DFT results

compound; symmetry; case; functional; remark; result; expt.
Co4Pt5Zn (110) surface; P4/mmm; 7.6 Å thick; HSE06; doubtful: the run may have ended in a false, metastable or unconverged electronic or spin state; work function Φ 4.76 eV; -
wurtzite-derived Zn3MoN4; -; Si substituting for N (Si(N)) (site 2 of 3), substituted fraction x = 1/16; LDA+U; -; "total spin moment m_s of the cell 0.997 μ_B; largest local magnetic moment (spin contribution) 0.162 μ_B"; -
CdGa4O7; C2/c; Hg substituting for Ga (Hg(Ga)) (site 2 of 2), substituted fraction x = 1/8; LDA; -; "calculated largest energy gap near the Fermi level 1.415 eV; calculated energy of the lowest unoccupied state relative to the highest occupied state 0.118 eV"; -
HfGaAl; P4/nmm; -; PBEsol; -; ΔE_f -0.43 eV/atom; -
MnCoTe2; P-4m2; sheet, 2 layers; rVV10; doubtful; "DOS near E_F (about ±0.2 eV) 0.846 states/eV per atom; spin polarization near the Fermi level 35.17 %; largest local magnetic moment (spin contribution) 3.130 μ_B"; -
Ti6CoCu5 (010) surface; Cmm2; 19.4 Å thick; LDA; -; work function Φ 4.45 eV; -
Sn7Ge2Si7; P2; neutral Sn vacancy (V(Sn)) (site 1 of 5), 32-atom host supercell, chemical potentials taken from the elemental phases; PBEsol; doubtful: a label or description may not fit the structure that was computed; E_form 1.77 eV; -
MgZrAl; P-62m; (10-10) surface, 6.8 Å film; WC; doubtful: it includes the strain energy of another functional's geometry; surface energy γ 1.68 J/m²; -
sudovikovite (platinum diselenide); -; Sb substituting for Pt (Sb(Pt)), substituted fraction x = 1/9; r2SCAN+D3(BJ); -; substitution energy E_sub 0.92 eV; -
SnGe3; R3m; neutral Sn self-interstitial (Sn(i)), 32-atom cell, Ge-rich growth conditions; PET-OMat-S (machine-learned potential); -; E_form 1.89 eV; -
MgCu2O3; Pmmn; -; r2SCAN; -; ΔE_f -1.42 eV/atom; -
Ca2MnBr6; P-31m; -; r2SCAN+rVV10; -; "calculated largest energy gap near the Fermi level 3.335 eV; calculated energy of the lowest unoccupied state relative to the highest occupied state 3.335 eV"; -
Zr8Ga2BC; P422; -; MACE-MPA-0 (machine-learned potential); -; incompressibility 102 GPa; -
cadmium germanium arsenide; Fdd2; -; PBEsol; -; calculated band gap E_g 0.00 eV; CdGeAs2 (chalcopyrite, I-42d): band gap = 0.53 eV (298 K)
iron disilicide; P4/mmm; Ta substituting for Fe (Ta(Fe)), substituted fraction x = 1/8; AM05; doubtful: it includes the strain energy of another functional's geometry; substitution energy E_sub 2.80 eV; -
K2NaIrCl6; I4/m; I substituting for Cl (2-fold site), 1 in 18; SevenNet-l3i5 (machine-learned potential); -; substitution energy E_sub 0.95 eV; -
ZnIn4Ga5; P1; Ge substituting for Ga (Ge(Ga)) (site 2 of 5), substituted fraction x = 1/15; PBEsol; -; "unit-cell parameter a 5.693 Å; lattice parameter b 6.726 Å; c-axis length 6.630 Å; ⟨d_NN⟩ (dopant site, 9-fold coordination) 2.920 Å; volume change per atom 0.085 %"; -
MgScAu2Si2; P-6m2; neutral Si vacancy (V(Si)), 24-atom host supercell, chemical potentials taken from the elemental phases; r2SCAN; -; E_form 1.73 eV; -
TaMo2; P4/mmm; -; HSE06; -; calculated band gap E_g 0.00 eV; -
In3Al3N2As4; P3m1; neutral In vacancy (V(In)) (next to 4 As), calculated in a cell of 36 atoms; HSEsol; -; DOS near E_F (about ±0.4 eV) 0.174 states/eV per atom; -
hexagonal CsAlF4; P-62m; Sn substituting for Al, 1 in 6; LDA; -; "total spin moment m_s of the cell 1 μ_B; largest local magnetic moment (spin contribution) 0.345 μ_B"; -
MnBi2FeO6; R-3; -; PBEsol; -; ΔE_f -1.40 eV/atom; -
LaY4Au5; -; (110)-cut slab, around 10 Å in thickness; MS0; doubtful; DOS near E_F (about ±0.2 eV) 0.820 states/eV per atom; -
ZrPtSSe3; Cm; sheet, 1 layer; sX-LDA; -; calculated direct band gap 1.154 eV; -